Calculated properties

[DD-r2SCAN] quartz (silica) in P3221, Al–C complex (Al_Si–C_Si), μ_tot(q = 0) = 1 μB, μ_tot(q = -1) = 0 μB (remark: other motions may carry the capture; the carrier changes its orbital on the way; one vibration describes it poorly; such barriers missed their lab check, and real ones can be far lower): electron capture barrier from Marcus theory (initial charge state 0) = 1.81 eV
[HISS] zinc-blende gallium arsenide, N–vacancy complex (N_As–V_As), μ_tot(q = +3) = 0 μB, μ_tot(q = +2) = 1 μB (remark: one charge is never the lowest (negative U); other motions may carry the capture; such barriers missed their lab check, and real ones can be far lower): electron capture barrier from Marcus theory (initial charge state +3) = 0.49 eV
[HSE06] 4H-silicon carbide, Mg–C complex (Mg_Si–C_i), Si k-site, spin moment 0 μB at q = +2, 1 μB at q = +1, not the ground-state structure at q = +1 but a metastable one (remark: the same atoms are lower as another defect; such barriers missed their lab check, and real ones can be far lower): electron capture barrier from Marcus theory (initial charge state +2) = 1.21 eV, classical barrier to hole trapping by the defect in charge state +1, from configuration-coordinate curves = 0.12 eV, Marcus barrier height for hole trapping at the defect with charge +1 = 0.10 eV
[DD-r2SCAN] m-hafnia, H–O complex (H_i–O_i), μ_tot(q = 0) = 1 μB, μ_tot(q = -1) = 0 μB (remark: one charge is never the lowest (negative U); the host also self-traps holes; such barriers missed their lab check, and real ones can be far lower): Marcus barrier height for hole trapping at the defect with charge -1 = 0.03 eV
[HISS] c-silicon, Au–Li complex (Au_Si–Li_i), μ_tot(q = 0) = 2 μB, μ_tot(q = -1) = 1 μB (remark: the spin is unsure; the carrier changes its orbital on the way; such barriers missed their lab check, and real ones can be far lower): electron capture barrier from Marcus theory (initial charge state 0) = 0.31 eV, Marcus barrier height for hole trapping at the defect with charge -1 = 1.26 eV
[r²SCAN] corundum (aluminum oxide), Ni interstitial defect (Ni_i), μ_tot(q = +2) = 2 μB, μ_tot(q = +1) = 1 μB (remark: such barriers missed their lab check, and real ones can be far lower): electron capture barrier from Marcus theory (initial charge state +2) = 0.56 eV, classical barrier to hole trapping by the defect in charge state +1, from configuration-coordinate curves = 1.01 eV, Marcus barrier height for hole trapping at the defect with charge +1 = 0.93 eV
[DD-r2SCAN] hexagonal La2O3 in P-3m1, Ni on La's site, net spin 3 μB at charge 0 and 2 μB at charge -1 (remark: the host also self-traps holes; such barriers missed their lab check, and real ones can be far lower): Marcus barrier height for hole trapping at the defect with charge -1 = 0.07 eV
[r²SCAN] beta-Ga2O3 in C2/m, Au on Ga's site, on the Ga site with 6 O neighbours at a mean 2.00 Å, net spin 0 μB at charge +2 and 1 μB at charge +1 (remark: such barriers missed their lab check, and real ones can be far lower): electron capture barrier from Marcus theory (initial charge state +2) = 0.37 eV
[r²SCAN] wurtzite zinc oxide, Zn-site Pb (Pb_Zn), μ_tot(q = +2) = 0 μB, μ_tot(q = +1) = 1 μB (remark: such barriers missed their lab check, and real ones can be far lower): electron capture barrier from Marcus theory (initial charge state +2) = 0.07 eV, classical barrier to hole trapping by the defect in charge state +1, from configuration-coordinate curves = 0.11 eV, Marcus barrier height for hole trapping at the defect with charge +1 = 0.10 eV